Simulation summary

RPBE run on B2 CoFe (Pm-3m) finished: density of states within about 0.2 eV of the Fermi level = 0.576 states/eV per atom, spin polarisation near the Fermi level = -47.64 %, largest spin moment on one atom = 2.845 μB; vs experimental value: ordered moment 2.9 μB (for Fe)
DFT-PBE run on LiZrAu2 (Fm-3m), at 2 GPa finished: density of states within about 0.2 eV of the Fermi level = 0.690 states/eV per atom, mean Fermi velocity = 4.860 10⁵ m/s
DFT-r2SCAN run on Co1 Cu1 Ni2 (F-43m) finished: density of states within about 0.2 eV of the Fermi level = 0.820 states/eV per atom, mean Fermi velocity = 2.966 10⁵ m/s, spin polarisation near the Fermi level = -63.67 %, largest spin moment on one atom = 1.965 μB
DFT-r2SCAN run on platinum (Pt) (Fm-3m) finished: density of states within about 0.2 eV of the Fermi level = 1.770 states/eV per atom, mean Fermi velocity = 4.296 10⁵ m/s, shear modulus (Hill average) = 54.53 GPa, Young's modulus (Hill average) = 153.4 GPa, elastic constant C11 = 335.4 GPa, elastic constant C12 = 243.6 GPa; vs experimental value: shear modulus 61 GPa (fcc, commercial purity), Young's modulus 167 GPa (thin rod), C11 347 GPa (fcc), C12 250.7 GPa (fcc, 298 K)